Simulation summary

HSE06 predicts that N on O's site in Ca3Al3NbSi2O14 (P321) (site 6g at 0.09 0.23 0.76) has an E(3+/2+) - E_VBM of 1.06 eV, an E_CBM - E(3+/2+) of 4.53 eV, an E(0/-) - E_VBM of 2.16 eV and an E_CBM - E(0/-) of 3.43 eV.